Simulation summary

According to HSE06 (relaxed in HSE06) + transition-state theory with r2SCAN prefactors, an O vacancy in amorphous In-Zn oxide (In:Zn = 1:1) (162-atom sample no. 4) (remark: a learned potential made the glass; not checked against measurements; the highest saddle's energy is only estimated) has a log₁₀ Dq (cm² s⁻¹), q = +2, at 100 °C of -20.6, a log₁₀ Dq (cm² s⁻¹), q = +2, at 200 °C of -16.5, a log₁₀ Dq (cm² s⁻¹), q = +2, at 300 °C of -13.9 and a log₁₀ Dq (cm² s⁻¹), q = +2, at 400 °C of -12.0.
According to ωB97M-V//ωB97X-D3(BJ), gaseous Ni(dmamp) (name: (1-dimethylamino-2-methyl-2-propoxo)nickel) has a ΔE_relax (cation, neutral geometry → cation geometry) of -0.24 eV.
At the r²SCAN level, an O atom (bonded to 1 In, 1 Ga and 2 Zn; to 1 Ga and 2 Zn without the defect; 1.94 Å from the defect) at an O vacancy (charge +2; the missing O was bonded to 2 In and 1 Zn; nearest metals Zn at 2.0 Å, In at 2.1 Å, In at 2.3 Å, Zn at 2.7 Å and Zn at 3.1 Å) in InGaZnO4 in the amorphous phase (remark: not checked against measurements; a learned potential made the glass; without the cell's charged background, about 0.2 eV higher per unit of positive charge; with the core hole its sign may differ) shows an O 1s BE shift (initial state only) vs. mean O BE of the defect-free film of 0.73 eV and an O 1s binding energy shift in the initial-state approximation, relative to the same atom without the defect of 0.36 eV.
At the r²SCAN level, O_i in amorphous Ga2O3 (where at net charge 0 the defect is a peroxide dumbbell, its two O ends bound to Ga at 1.92/2.08 Å and 1.89/2.10 Å respectively) (remark: a learned potential made the glass; not checked against measurements, and a related check on crystals missed; a single hole may be bound too weakly; one site in one model) shows an Ec − ε(0/-1) of 1.38 eV and an ε(0/-1) − Ev of 1.11 eV.
According to rev-vdW-DF2, CH3C(CH)CH3* on W(110) has a shortest C–W bond length between adsorbate and surface of 2.17 Å, a shortest H–W bond length between adsorbate and surface of 2.02 Å, a C–H bond length in the adsorbate of 1.17 Å and a d_max(C-C) within the adsorbate of 1.52 Å.
At the PBE0-D3(BJ)/SMD//B3LYP-D4 level, the aqueous cleavage of the Si-O bond of Si(OH)F2-OH by acid hydrolysis with H3O⁺ (3 further explicit waters, etchant at 1 mol/L, associative path) (remark: this method missed its lab check; probably too high, as the hydronium must stay beside the bond) shows a Gibbs energy change ΔG for forming the prereaction complex from the separated reactants at 25 °C of 22.6 kJ/mol, a G_rel of the 1st TS (forming Si–O bond, 25 °C, zero at separated reactants) of 60.1 kJ/mol, a Gibbs free energy of the first intermediate (adduct) relative to the separated reactants at 25 °C of 50.0 kJ/mol, a Gibbs free energy of the second intermediate (adduct) relative to the separated reactants at 25 °C of 54.6 kJ/mol, a Gibbs free energy of the third intermediate (adduct) relative to the separated reactants at 25 °C of 51.0 kJ/mol and a Gibbs free energy of the fourth transition state (Si-O bond cleavage) relative to the separated reactants at 25 °C of 61.5 kJ/mol.
According to CCSD(T)//ωB97X-D3(BJ), the gas-phase dissociative electron attachment e⁻ + SiMe2(NH2) → SiMe2⁻ + NH2 (remark: not checked against measurements) has a thermodynamic energy threshold E_thr at 0 K of 2.95 eV.
According to r2SCAN+rVV10, a B interstitial defect in gallium(III) antimonide (remark: the guest may have taken a host atom's site) has a closest boron–antimony distance, charge state +1 of 2.36 Å.
At the r2SCAN+rVV10 level, Hf on W's site in free-standing monolayer 2H-WS2 (remark: depends on the cell's size; such values missed their lab check) shows an ε(+1/0) − Ev of -0.19 eV, an Ec − ε(+1/0) of 2.17 eV and a Fermi-level position of the +1/0 charge-state transition, with the vacuum level as zero of -6.14 eV.
According to ωB97M-V//ωB97X-D3(BJ), the gas-phase dissociation InH2(tBu)⁻ → InH2⁻ + tBu (remark: not checked against measurements) has a fragmentation energy at 0 K of 1.42 eV.
According to rev-vdW-DF2, Ru in place of one N atom 2.4 Å below the N-terminated ε-TaN(10-11) surface (structural relaxation displaces ruthenium from the site) (remark: metastable, as a structure with a displaced host atom lies over 1 eV lower) has a vertical position of Ru above the clean surface's outermost atoms of -1.89 Å, an off-center displacement of Ru of 0.82 Å, a shortest d(Ru–N) of 2.14 Å, a shortest d(Ru–Ta) of 2.27 Å, a Ru Bader charge of -0.96 e and a largest shift in a host atom's position of 0.60 Å.
According to r2SCAN+rVV10, the ligand transfer O* + Htfac → O-H* + tfac* (tfac = trifluoroacetylacetonate), which hands tfac to a top In atom (originally bonded to 5 O) on clean In2O3(111) slab with the bixbyite structure (periodic surface cell, 1.78 nm² in area) (remark: not checked against measurements) has an initial-state adsorption energy E_ads (negative values indicate binding) of -1.39 eV, a reaction energy relative to the separated reactants of -1.58 eV and a reaction energy (from the separated reactants to the product, in the surface's lowest form found) of -2.27 eV.
At the B2GP-PLYP-D3(BJ)//ωB97X-D3(BJ) level, the gas-phase dissociative ionization e⁻ + V(iPr)Cl3 → V(iPr)Cl2 + Cl⁺ + 2 e⁻ (remark: not checked against measurements; spin-contaminated) shows a thermodynamic energy threshold E_thr at 0 K of 16.20 eV.
At the HSE06 on r2SCAN+rVV10 geometries level, B1-phase ZnO with Sr occupying 16.7% of cation sites (zero pressure, one Zn40Sr8O48 SQS) (remark: not checked against measurements) shows a valence band top measured from that of the wurtzite phase, using anion alignment of 0.11 eV and a CBO with respect to the wurtzite phase (anion-aligned, positive if higher than in wurtzite) of 0.17 eV.
At the LC-ωPBE-D3(BJ)/SMD//B3LYP-D4 level, HF-induced splitting of Sc(OH)2(H2O)-OSc(OH)2(H2O) (Sc2O3 model cluster) at its Sc–O bond under aqueous conditions (extra explicit waters: 3, etchant: 1 M, path: new group binds to the metal first) (remark: this method missed its lab check; includes the metal's uptake of water; the metal may hold too few waters; forms with a further bridge, which can be much lower, were left out) shows a G(product complex) − G(separated reactants) at 25 °C of -88.0 kJ/mol.
According to ωB97M-V//r2SCAN+rVV10, the etch step (*O)3Si(OH) + HF(g) + HF(g) → (*O)2SiF(OH) + *OH + HF(g) (HF breaking the Si-O back bond, with a second HF as the proton's relay) on α-cristobalite SiO2(101) with 4.9 Q3 silanols per nm² (periodic surface cell, 1.63 nm² in area) (remark: not checked against measurements; a better way to the gas may need less) has a ΔE_des of the gaseous product of 0.54 eV.